Q: What does PET-MAD-S 1.6 (machine-learned potential) give for monoclinic LaZrScSi [C2/m, no. 12] (2 + 2 superlattice)?
A: The volume is 25.0 Å³/atom.